Computed values

formula; symmetry; system; functional; remark; result
CaCeSc4Nb6O24; P-1; -; DFT (r2SCAN); -; bulk modulus K 148 GPa
PdSn2; I41/acd; interstitial H atom; DFT (r2SCAN); -; "binding energy Eb of one inserted H atom -0.85 eV; ΔV on adding one H atom 9.0 Å³; change in total magnetic moment of the cell on adding one H atom 0.00 μ_B"
Mg6B14O25(PO4)Cl; F23; -; r²SCAN, with faces that a learned potential relaxed and DFT didn't; -; energy of formation of a 5 nm nanocrystal based on surface slabs optimised with an ML potential instead of DFT -2.609 eV atom⁻¹
BaPtSi; P213; (110) surface; DFT-PBEsol; -; γ_surf 0.96 J m⁻²
ZrRh2Bi; I4/mmm; -; DFT-PBEsol; -; bulk modulus K 171 GPa
LuZrN2; P4/nmm; -; DFT (r2SCAN); -; "density 9.67 g/cm³; decomposition energy ΔEd (compound minus competing phases) 13 meV per atom; atomisation energy per atom 6.88 eV atom⁻¹; D(EF) 0.21 per eV per atom"
Hf3TaMn3Fe5; P3m1; -; DFT (r2SCAN); -; "density 11.14 g/cm³; decomposition energy ΔEd (compound minus competing phases) 61 meV per atom; atomisation energy per atom 5.15 eV atom⁻¹; D(EF) 0.50 per eV per atom"
Ca3GdCuPd11O16; Cm; -; DFT (r2SCAN); the magnetic order is undecided; total magnetic moment per atom 0.22 μB/atom
Ta3W5Mo4; C2/m; (20-1) surface; DFT-PBEsol; -; γ_surf 3.63 J m⁻²
Mg5Co2Ti7N14; C2/m; -; DFT (r2SCAN); -; "largest atom-resolved magnetic moment 2.45 μ_B; volume magnetization μ0M 0.00 T; min(E_non-FM) − EFM -61 meV per magnetic atom"
MgGa4GeP6; C222; -; hybrid DFT (HSE06); -; calculated band-gap energy 1.92 eV
MgGa3GeN5; Cmc21; -; DFT (r2SCAN); -; E_form -0.65 eV atom⁻¹